tetragonal FeMn$_3$Zn$_4$ (space group P4/mmm, no. 123) was studied in DFT-PBE, where its net spin moment equals 1.3 Bohr magnetons per atom. ZnCdCuO3 (space group P4mm) was studied in rev-vdW-DF2, where its net spin moment equals 0.0 Bohr magnetons per atom.